Simulation summary

[HSE06 with spin-orbit coupling where it matters, at 300 K] KLiZn₃O₄ (space group Cm, #8): conduction-band DOS effective mass from HSE06 = 0.35 m₀